DFT results

r2SCAN+rVV10 run on Y8AsP3Te3 (space group No. 166) finished: occupied P 3p band center relative to the Fermi level = -3.34 eV, electron occupation of the 5s subshell per tellurium atom = 1.6, occupied Te 5s band center relative to the Fermi level = -12.39 eV, electron occupation of the 5p subshell per tellurium atom = 4.6, occupied Te 5p band center relative to the Fermi level = -4.00 eV